HSE06 (partly with r²SCAN force constants) + T-matrix and Boltzmann transport run on BN (boron nitride) (F-43m), O incorporated on the N sublattice (ON), charge state +1, free-carrier scattering neglected, defect concentration 1 × 10²⁰ cm⁻³ (remark: the same calculation in r2SCAN missed its lab check on dopants that give free carriers; the defect's scattering is probably a little low) finished: average phonon-defect relaxation rate 1/τ at 3 THz, force-constant change only = 0.014 ns⁻¹, average phonon-defect relaxation rate 1/τ at 4 THz, force-constant change only = 0.045 ns⁻¹, average phonon-defect relaxation rate 1/τ at 6 THz, force-constant change only = 0.26 ns⁻¹, average phonon-defect relaxation rate 1/τ at 8 THz, force-constant change only = 0.93 ns⁻¹, average phonon-defect relaxation rate 1/τ at 12 THz, force-constant change only = 7.2 ns⁻¹, average phonon-defect relaxation rate 1/τ at 16 THz, force-constant change only = 39 ns⁻¹
rev-vdW-DF2 with spin-orbit coupling run on AbA-BcB-AbA-stacked 3-layer WSe2, stacking sequence read from the bottom up, capital letters denote anions (remark: not checked against measurements) finished: layer 2 character of the conduction-band minimum (bottom layer = 1) = 40 %, layer 3 character of the conduction-band minimum (bottom layer = 1) = 30 %
optB88-vdW//rev-vdW-DF2 run on the reaction AlF2I* → AlFI* + F* on Al/Rh-terminated RhAl(110) (remark: the same calculation in rev-vdW-DF2 missed its lab check) finished: transition-state energy relative to the gas-phase reactant = -1.52 eV
ωB97M-V//ωB97X-D3(BJ) run on gas-phase reaction BOCl2⁻ → BCl2 + O⁻ (remark: not checked against measurements) finished: ΔE of dissociation at 0 K = 8.55 eV
ωB97M-V/SMD//B3LYP-D4 run on first intermediate in the aqueous cleavage of the Al-O bond of [Al(OH)3-OSi(OH)3]⁻ (a cluster model of a silicate of Al) by HF, 3 further explicit waters, etchant at 1 mol/L, a path on which the metal first binds the new group; at this point: with the bond whole and a new group other than water on the metal finished: Al-O WBO (bond to leaving group) = 0.58, intrinsic atomic orbital partial charge on the central aluminum atom = 1.56 e, q_IAO(leaving O) = -1.08 e, Wiberg bond index (WBI) for the new Al-F bond = 0.55
LAK with a full core hole on r²SCAN geometries run on amorphous indium gallium zinc oxide with an atomic ratio of In:Ga:Zn = 1:3:6, O atom (neighbours Zn at 1.97 Å (which has 4 O), Zn at 2.00 Å (4 O), In at 2.03 Å (5 O); 2.81 Å from the defect) at an O vacancy (charge 0; the missing O was bonded to 1 In, 2 Ga and 1 Zn; nearest metals Ga at 1.6 Å, Ga at 1.7 Å, Zn at 1.8 Å, In at 2.8 Å and Ga at 3.2 Å), broadening of 1 eV, energy axis shifted so the ZnO peak matches experiment (remark: not checked against measurements; a learned potential made the glass) finished: absolute height of the 1st of 3 peaks in the oxygen K-edge absorption spectrum = 0.97 Mb, O K-edge XAS peak cross-section (peak 2 of 3) = 0.63 Mb, O K-edge XANES peak cross-section (peak 3 of 3) = 0.70 Mb
ωB97M-V//r²SCAN+rVV10 run on amorphous-phase SiO2, θ(F) = 4.1 nm⁻², ligand transfer F* + SiCl4 → Cl* + SiFCl3, which hands Cl to a top Si atom (originally bonded to 3 O and 1 F), 1.45 nm^2 surface supercell (remark: not checked against measurements; one patch of a glass that a learned potential made) finished: pre-reaction adsorption energy, negative for a bound state = -0.57 eV, ΔE_rxn (separated reactants → separated products) = 0.02 eV, final-state energy before desorption, relative to the separated reactants = -0.22 eV, product desorption energy = 0.24 eV
r²SCAN ΔSCF on r²SCAN+rVV10 geometries run on clean TiN(100) slab, surface Ti atom (bonded to 5 N, and to Si of the adsorbate; 0.1 Å below the adsorbate-free surface's top heavy atom) beside reacted SiHCl3 (split into Cl2HSi (on Ti) and Cl (on Ti)), areal coverage of 0.86 per square nanometer (remark: its lab check passed, but had no case like this; its calibration, in a metal, may not carry over; other products may be lower) finished: Ti 2p3/2 binding energy (referenced to the Fermi level, calibrated to one measured line) = 454.76 eV